First-principles data

PtReS4 [P2/m], at p = 2 GPa; DFT (PBE); density of states N(E) averaged over approximately EF ± 0.2 eV: 0.535 states/eV per atom
TaWS2Se2 [P3m1]; r2SCAN+rVV10; density of states N(E) averaged over approximately EF ± 0.2 eV: 0.409 states/eV per atom
KYIn2P2 [Pmm2], at p = 3 GPa; DFT (LDA); density of states N(E) averaged over approximately EF ± 0.2 eV: 0.343 states/eV per atom
B2 ScAl; DFT (r2SCAN); density of states N(E) averaged over approximately EF ± 0.2 eV: 0.378 states/eV per atom; average Fermi velocity: 4.976 10⁵ m/s
Al2Ni [P-3m1]; DFT (PBEsol); density of states N(E) averaged over approximately EF ± 0.2 eV: 0.405 states/eV per atom
VSn2S5Se [P3m1], -1.6% uniaxial strain along [1-100]; DFT (LDA); density of states N(E) averaged over approximately EF ± 0.2 eV: 0.240 states/eV per atom; DOS spin polarization near EF: 89.00 %; largest local magnetic moment (spin contribution): 1.141 Bohr magnetons
GeSiBi2Cl2 [Pmm2]; r2SCAN+D3(BJ) (remark: doubtful); density of states N(E) averaged over approximately EF ± 0.2 eV: 0.303 states/eV per atom
CsBiO3 [Pm-3m], in the unit cell of RbBiO3; PW91 (remark: doubtful); density of states N(E) averaged over approximately EF ± 0.2 eV: 0.563 states/eV per atom
SnSi2 [P-3m1], in the unit cell of GeSi2; DFT (LDA); density of states N(E) averaged over approximately EF ± 0.2 eV: 0.238 states/eV per atom
Ga5PAs2Sb2 [R3m], at p = 6 GPa; DFT (PBE) (remark: doubtful); density of states N(E) averaged over approximately EF ± 0.2 eV: 0.023 states/eV per atom
TiRu3Al6 [Amm2], at 20 GPa; DFT (PBE); density of states N(E) averaged over approximately EF ± 0.2 eV: 0.377 states/eV per atom
YbTlSSe [R3m]; DFT (r2SCAN); density of states N(E) averaged over approximately EF ± 0.2 eV: 0.629 states/eV per atom; average Fermi velocity: 2.762 10⁵ m/s
LiYCu4 [F-43m], uniaxially strained by -1.5% along [110]; DFT (LDA); density of states N(E) averaged over approximately EF ± 0.2 eV: 0.569 states/eV per atom; strain energy: 1.009 meV per atom; uniaxial stress (tension positive): -1.763 GPa
PtTe2 [P-3m1]; r2SCAN+rVV10; density of states N(E) averaged over approximately EF ± 0.2 eV: 0.403 states/eV per atom
dihafnium nitride (Hf2N) [P4_2/mnm], under biaxial strain of +3.6% in the (001) plane; AM05; density of states N(E) averaged over approximately EF ± 0.2 eV: 0.434 states/eV per atom
Co4GaGe3 [R3]; DFT (r2SCAN); density of states N(E) averaged over approximately EF ± 0.2 eV: 0.287 states/eV per atom; DOS spin polarization near EF: 18.72 %; largest local magnetic moment (spin contribution): 0.874 Bohr magnetons